Computed values

Formula	Space group	System	Theory	Result
(100)-oriented CoPd₅ surface	#65	7.6 Å thick	DFT (PBEsol)	mean distance to the nearest neighbour 2.596 Å; distance between the film's outermost nuclei 5.726 Å; shortest distance between two atoms 2.524 Å
LaFe2Si	R-3m	(11-20) surface, 8.1 Å film	DFT (r2SCAN)	mean distance to the nearest neighbour 2.506 Å; distance between the film's outermost nuclei 6.262 Å; shortest distance between two atoms 2.364 Å
(100)-oriented RuPS surface	#14	10.7 Å thick	hybrid DFT (HSE06)	mean distance to the nearest neighbour 2.212 Å; distance between the film's outermost nuclei 8.673 Å; shortest distance between two atoms 2.179 Å
(110)-oriented Mg₂TaN₃ surface	#15	5.0 Å thick	hybrid DFT (HSE06)	mean distance to the nearest neighbour 1.956 Å; distance between the film's outermost nuclei 3.875 Å; shortest distance between two atoms 1.868 Å
In3Te	Pnma	(001) surface, 9.7 Å film	DFT (PBEsol)	mean distance to the nearest neighbour 3.038 Å; distance between the film's outermost nuclei 8.284 Å; shortest distance between two atoms 2.942 Å
Hf2PtSe3Te3	Cm	sheet, 1 layer	HSE06+D3	mean distance to the nearest neighbour 2.632 Å; height between the outermost atoms 3.651 Å; lattice constant a 3.844 Å; lattice constant b 19.37 Å
(100)-oriented In₃Ga₂PSb₄ surface	#44	6.6 Å thick	DFT (r2SCAN)	mean distance to the nearest neighbour 2.657 Å; distance between the film's outermost nuclei 5.191 Å; shortest distance between two atoms 2.353 Å
Ca₂PdAu	-	(110) slab, ≈10 Å thick, Ca → Ba substitution at the outermost Ca sites	DFT (PBEsol)	mean distance to the nearest neighbour 2.998 Å; height between the outermost atoms 8.484 Å; distance from a replaced site to the nearest atom of the rest of the film 3.158 Å
(101̄0)-oriented ZrNbMn₄ surface	#164	8.3 Å thick	DFT (r2SCAN)	mean distance to the nearest neighbour 2.571 Å; distance between the film's outermost nuclei 7.411 Å; shortest distance between two atoms 2.303 Å
(110)-oriented Sc₆As₂S surface	#12	10.6 Å thick	DFT (r2SCAN)	mean distance to the nearest neighbour 2.621 Å; distance between the film's outermost nuclei 9.495 Å; shortest distance between two atoms 2.473 Å
TiPd2Zn3	P4mm	(110) surface, 6.7 Å film	DFT (r2SCAN)	mean distance to the nearest neighbour 2.585 Å; distance between the film's outermost nuclei 4.792 Å; shortest distance between two atoms 2.522 Å
(010)-oriented Sc₆PtSe₅ surface	#12	17.2 Å thick	DFT (r2SCAN)	mean distance to the nearest neighbour 2.640 Å; distance between the film's outermost nuclei 15.79 Å; shortest distance between two atoms 2.487 Å